DFT results

Q: What does PBEsol give for orthorhombic Ga4PNSb2 (Pmm2)?
A: The ΔHf is 0.0 eV atom⁻¹.

Task: estimate the r2SCAN-L result for orthorhombic TiSi3C4 (Pmm2).
Answer: ΔHf -0.2 eV atom⁻¹

Task: estimate the HSE06 result for NbSiSb (P4/nmm).
Answer: ΔHf -0.5 eV atom⁻¹

Task: estimate the HSE06 result for tetragonal ordered Hf0.25Ti0.75Zn (I4/mmm).
Answer: ΔHf -0.1 eV atom⁻¹

Q: What does MACE-MPA-0 (machine-learned potential) give for tetragonal Au5GeSb (P4/mmm)?
A: The ΔHf is 0.0 eV atom⁻¹.

Task: estimate the optPBE-vdW result for trigonal Sc2C (P-3m1).
Answer: ΔHf -0.5 eV atom⁻¹

Q: What does HSE06 give for rhombohedral Mg5Sn3Se8 (R-3m)?
A: The ΔHf is -1.0 eV atom⁻¹.

Task: estimate the AM05 result for ScZnIn2 (P4/mmm).
Answer: ΔHf -0.4 eV atom⁻¹